DFT results

r2SCAN+rVV10 predicts that Ag4 Au2 Pd4 Po4 Te7 in P-3m1 has a density of 9.58 g/cm^3, an energy relative to the most stable decomposition products of 126 meV per atom, an atomization energy per atom of 3.20 eV/atom and a total density of states (TDOS) at EF of 0.46 per eV per atom.
r2SCAN meta-GGA gives AgRuO4 in I41/a a density of 5.88 g/cm^3, an energy relative to the most stable decomposition products of 16 meV per atom and an atomization energy per atom of 4.08 eV/atom.
r2SCAN meta-GGA predicts that Mg1 S1 in P42/mnm has a density of 1.98 g/cm^3, an energy relative to the most stable decomposition products of 51 meV per atom and an atomization energy per atom of 3.96 eV/atom. When Mg1 S1 (Fm-3m) is measured, the cohesive energy is 739 kJ/mol (heats of formation). When Mg1 S1 (cubic, Fm-3m) is measured, the density is 2.68 g/cm³ (298 K).
r2SCAN meta-GGA predicts that Co1 Mn1 Rh1 Si1 in F-43m has a density of 8.35 g/cm^3, an energy relative to the most stable decomposition products of 21 meV per atom, an atomization energy per atom of 5.10 eV/atom and a total density of states (TDOS) at EF of 0.23 per eV per atom.
r2SCAN meta-GGA gives Si2 Ta1 in I4/mmm a density of 9.05 g/cm^3, an energy relative to the most stable decomposition products of 82 meV per atom, an atomization energy per atom of 6.14 eV/atom and a total density of states (TDOS) at EF of 0.26 per eV per atom. Experiment gives Si2 Ta1 (P6222) a density of 9.14 g/cm³ (given as specific gravity).
r2SCAN meta-GGA gives Bi4 Ca3 Sc4 in Immm a density of 5.90 g/cm^3, an energy relative to the most stable decomposition products of 125 meV per atom, an atomization energy per atom of 3.58 eV/atom and a total density of states (TDOS) at EF of 0.47 per eV per atom.
r2SCAN meta-GGA predicts that Be2 Nb2 O7 in P-1 has a density of 4.56 g/cm^3, an energy relative to the most stable decomposition products of 34 meV per atom and an atomization energy per atom of 6.56 eV/atom.
r2SCAN meta-GGA predicts that I2 Pt1 in Cmce has a density of 6.79 g/cm^3 and an atomization energy per atom of 2.91 eV/atom. When I2 Pt1 (P21/c) is measured, the density is 7.65 g/cm³. When I2 Pt1 (phase not stated) is measured, the cohesive energy is 2.87 eV per atom (heats of formation).
r2SCAN+D4 predicts that Hf1 I2 in P63/mmc has a density of 7.84 g/cm^3 and an energy relative to the most stable decomposition products of 108 meV per atom.
r2SCAN meta-GGA predicts that Mo2 N2 Nb1 Ti1 in P4mm has a density of 8.24 g/cm^3, an energy relative to the most stable decomposition products of 60 meV per atom and a total density of states (TDOS) at EF of 0.33 per eV per atom.
r2SCAN meta-GGA predicts that B1 Fe1 W1 in Pnma has a density of 13.25 g/cm^3, an energy relative to the most stable decomposition products of 14 meV per atom, an atomization energy per atom of 6.58 eV/atom and a total density of states (TDOS) at EF of 0.57 per eV per atom.
rev-vdW-DF2 predicts that Ba1 Mg1 O4 in P4/mmm has a density of 4.41 g/cm^3 and an energy relative to the most stable decomposition products of 286 meV per atom.